## ordered PbTe₀.₇₅Se₀.₂₅ [Pmmm, no. 47]
LDA (VWN) results
calculated energy band gap: 0.32 eV

## KYF₄, (11-20) thin film, about 8 Å thick (on the ordered crystal's own axes), with Na for the outermost K
GGA-PBE results
mean nearest-neighbour (NN) spacing: 2.236 Å
thickness between the outermost atoms: 6.109 Å
nearest-neighbour distance from a substitution site to the rest of the slab: 2.238 Å